DFT results

Compound  Space group  Functional  Calculated electronic band gap [eV]
Al1 Ni2 Si3  C222₁  DFT-HSE06  0.00